First-principles data

Crystal & Space group & Method & Cell volume per atom [Å³ per atom] \\
\hline
BaSrZr2O6 & P4/mmm & SevenNet-l3i5+D3(BJ) (machine-learned potential) & 14.8 \\